Calculated properties

compound	space group	system	theory	ionisation energy [eV]
In2AlP3	Cc	(010) surface, 12.2 Å film	LDA	5.5
(11-20) Si3Ge2Sn surface	P3m1, trigonal	6.0 Å film, hydrogen-capped	r2SCAN	4.9
(0001) beta-silicon nitride surface	-	7.3 Å film	PBE	5.8
(110) chalcopyrite silver gallium diselenide surface	I-42d, tetragonal	8.6 Å film	PBE	5.7